MACE-MPA-0 (machine-learned potential) gives the fluorite-type PtSn2(111) surface (3.7 Å thick layer) a surface energy per unit area of 0.52 J/m^2.